Computed values

When a pair made of a fluorine substitutional on oxygen and a nitrogen substitutional on oxygen in monoclinic zirconia [No. 14] (charge +1, spin 1/2, on the O site with 3 Zr at a mean 2.09 Å and the O site with 3 Zr at a mean 2.09 Å, about C1 symmetry, nucleus: Zr with 5 O at 2.05 to 2.22 Å, 1 N at 2.13 Å and 1 F at 2.35 Å, 2.13 Å from the atom with the most spin) is calculated with r2SCAN on HSE06 geometries (remark: this charge is never the stable one; the isotropic part lacks core polarization; in a test radical the isotropic part was over 25% off the all-electron value), the ⁹¹Zr dipolar hyperfine term T (A∥ = a_iso + 2T) is -0.69 MHz.